Within a mean-field microkinetic model on optB88-vdW//rev-vdW-DF2 (worse than guessing on published processes), thermal Ru ALD on Ru(0001) using Ru(C₆H₆)(TMM) followed by H₂ (doses: 10 Pa for 2 s then 100 Pa for 10 s, with 5 s purges, tmm: trimethylenemethane) (remark: this model missed its lab check; the model has no sink for the precursor's carbon, so any that stays limits growth; no growth of Ru, with solid C favoured; that may be false, as this functional puts deposition too far uphill) is found to have a net growth per cycle (GPC) of Ru at 200 °C of 0.025 atoms/nm².